GaEt3 adsorbed on bare cubic TaN(100), distorted, molecular adsorption, coverage 0.65 nm⁻²; r2SCAN+rVV10 (remark: the thin slab distorts; the surface is metastable, as it has a lower form); net Bader charge on the adsorbate -0.13 e; work function change on adsorption -0.17 eV
Pt(MeCp)Me3 adsorbed on TiN(111), with a full layer of O in the places of the next N, molecular adsorption, coverage 1.08 nm⁻²; r2SCAN+rVV10 (remark: an idealized termination; a bond of the surface opens); net Bader charge on the adsorbate 0.18 e; work function change on adsorption -2.96 eV
CHCO adsorbed on Rh(111) precovered with 6.0 O per nm², 1.01 nm² cell; rev-vdW-DF2; net Bader charge on the adsorbate -0.20 e; work function change on adsorption 0.02 eV; highest harmonic wavenumber of the adsorbate 2984 cm-1
SiH2(NEt2)2 adsorbed on fluorinated monoclinic HfO2(-111), with 18.3 F per nm², molecular adsorption, coverage 0.57 nm⁻²; r2SCAN+rVV10 (remark: the surface is metastable, as it has a lower form; a bond of the surface opens); net Bader charge on the adsorbate 0.28 e; vacuum level shift on adsorption -1.63 eV
Ru(c-CH₂CHCHCHCHCH)(C₆H₆) adsorbate on the (10-15) facet of Ru; rev-vdW-DF2; net Bader charge on the adsorbate -0.73 e; work function change on adsorption (one adsorbate per 1.69 nm²) -0.79 eV; highest harmonic wavenumber of the adsorbate 3061 cm-1
SiH2(NHtBu)2 adsorbed on β-Si3N4(0001) with 6.0 OH and 6.0 NH per nm², coverage 0.67 per nm², intact; r2SCAN+rVV10 (remark: the surface is metastable, as it has a lower form); net Bader charge on the adsorbate 0.10 e; vacuum level shift on adsorption -0.84 eV
cyclo[CCCCHCH] adsorbed on Al/Ir-terminated IrAl(110); rev-vdW-DF2; net Bader charge on the adsorbate -1.41 e; work function change on adsorption (one adsorbate per 1.02 nm²) -0.23 eV; highest harmonic wavenumber of the adsorbate 3068 cm-1
CF₂ adsorbed on the W(110) surface; rev-vdW-DF2 (remark: some starts fell apart, so it may be short-lived); net Bader charge on the adsorbate -0.90 e; work function change on adsorption (one adsorbate per 1.14 nm²) 0.05 eV; highest harmonic wavenumber of the adsorbate 862 cm-1
PF₂O adsorbed on the Pt(111) surface; rev-vdW-DF2; net Bader charge on the adsorbate -0.09 e; work function change on adsorption (one adsorbate per 1.29 nm²) 0.13 eV; highest harmonic wavenumber of the adsorbate 1016 cm-1
NF₃ adsorbed on the clean Mo(110) surface, molecular adsorption, coverage 0.89 nm⁻²; r2SCAN+rVV10 (remark: at best metastable, as a reacted form is lower in r2SCAN+rVV10); net Bader charge on the adsorbate -0.20 e; work function change on adsorption -0.16 eV
acetone adsorbed on 4H-SiC(0001), with one OH on each top Si atom, coverage 1.02 per nm², intact; r2SCAN+rVV10 (remark: an idealized termination); net Bader charge on the adsorbate 0.02 e; vacuum level shift on adsorption -0.58 eV
pyrrole adsorbed on amorphous SiO2 with 4.1 OH per nm², molecular adsorption, coverage 0.69 nm⁻²; r2SCAN+rVV10 (remark: one small patch, and a learned potential made the glass; the surface is metastable, as it has a lower form); net Bader charge on the adsorbate 0.08 e; vacuum level shift on adsorption 0.16 eV